First-principles data

Crystal, Symmetry, System, Method, Remark, E_f [eV]
Ga3InRh4Ca2, "P-4m2, no. 115", "neutral In-on-Rh antisite (site 1 of 3), 30 atoms per supercell, pure elements as reference", N12, doubtful: it includes the strain energy of another functional's geometry, 1.57
NbBa2N3, "C2/c, no. 15", "neutral N monovacancy (site 4 of 4), 24 atoms per supercell, pure elements as reference", r2SCAN, -, 3.66
HgZn2S3, Pmm2, "neutral Zn vacancy (site 1 of 3), 48-atom cell, from the pure elements", PET-OMat-S (machine-learned potential), -, 3.15
Ag4AuBa5, "P4/mmm, no. 123", "neutral Ba-on-Au antisite, 40 atoms per supercell, pure elements as reference", BEEF-vdW, doubtful: it includes the strain energy of another functional's geometry, 2.85
FeLa2MgO6, "R-3, no. 148", "neutral Fe monovacancy, 40 atoms per supercell, pure elements as reference", PBEsol, -, 7.19
Zn3Se2Te, "P3m1, no. 156", "neutral Se-on-Te antisite, 24 atoms per supercell, pure elements as reference", PBEsol+D3(BJ), doubtful: it includes the strain energy of another functional's geometry, -0.67
MoW3SSe7, "Pm, no. 6", "neutral W-on-Se antisite (site 4 of 7), 24 atoms per supercell, pure elements as reference", r2SCAN, doubtful: it includes the strain energy of another functional's geometry, 6.05
Al4ZnNi2Hf, "I4/mmm, no. 139", "neutral Hf-on-Zn antisite, 32 atoms per supercell, pure elements as reference", r2SCAN, -, 0.44
CrAg7, Fm-3m, "neutral Ag-on-Cr antisite, 32-atom cell, Cr-rich", PBEsol, -, -1.50
CaPd6In6, C2/m, "neutral In-on-Pd antisite (site 1 of 2), 26-atom cell, from the pure elements", r2SCAN, -, 0.69
Sn3Ge2Si3, "P3m1, no. 156", "neutral Ge monovacancy (next to 4 Si), 32 atoms per supercell, pure elements as reference", optPBE-vdW, doubtful: it includes the strain energy of another functional's geometry, 0.95
Os2USi2, "C2/m, no. 12", "neutral Si monovacancy, 30 atoms per supercell, pure elements as reference", r2SCAN, doubtful: it includes the strain energy of another functional's geometry, 4.83
GaAl3As2P2, Pm, "neutral P-on-Al antisite (site 3 of 3), 32-atom cell, from the pure elements", PBEsol+D3(BJ), doubtful: it includes the strain energy of another functional's geometry, 2.86
CuBa2Ge3, "Fmmm, no. 69", "neutral Ba monovacancy (next to 4 Cu and 8 Ge), 24 atoms per supercell, pure elements as reference", HSE06, doubtful: it includes the strain energy of another functional's geometry, 3.25
ZnCd3Mg2Te6, "Cm, no. 8", "neutral Zn-on-Mg antisite (site 2 of 2), 36 atoms per supercell, pure elements as reference", r2SCAN, -, 1.09
BiAcK2Se4, "P2/m, no. 10", "neutral Bi monovacancy, 32 atoms per supercell, pure elements as reference", PBEsol, -, 4.98